Computed values

[r2SCAN meta-GGA] tetragonal Cs1 P3 Zn4 [P4/mmm, no. 123], Cd_Zn defect, 1 in 16: lattice constant a = 4.085 Å, lattice constant c = 10.44 Å, mean distance from the doped site to its 4 nearest neighbours = 2.605 Å, change in volume per atom = 1.540 %
[DFT-LDA] monoclinic Mo2 Se4 Te2 W1 [Cm, no. 8], two-dimensional (2D) nanosheet, 1 layer: calculated band gap = 1.37 eV
[DFT-LDA] orthorhombic Cd2 Pb3 S8 Sn3 [Pmm2, no. 25] (remark: doubtful: it includes the strain energy of another functional's geometry): energy of formation = -0.55 eV per atom
[r²SCAN+SOC] tetragonal Hf1 Ir2 Mg1(110) [P4/mmm, no. 123], 11.4 Å film (remark: doubtful: it includes the strain energy of another functional's geometry): surface energy = 2.17 J/m²